DFT results

* uncovered (10-10) surface of hexagonal wurtzite-type ZnO, ordered monolayer of the alcohol C4H10O (R-OH → RO* + H*, R = butyl, H* on a surface anion), 4.47 molecules/nm², 3 per cell: rev-vdW-DF2 (remark: this kind of calculation missed its lab check; such changes were mostly too negative; protons moved, so the layer isn't quite the equation's product) work function shift ΔΦ on coating (vacuum-level step, excluding band bending) -1.22 eV
* clean h-La2O3(0001) surface, ordered monolayer of the amine C10H6F17N (R-NH2 → RNH2*, R = 1H,1H,2H,2H-perfluorodecyl), 2.49 molecules/nm², 1 per cell: rev-vdW-DF2 (remark: this kind of calculation missed its lab check; such changes were mostly too negative) work function shift ΔΦ on coating (vacuum-level step, excluding band bending) -0.59 eV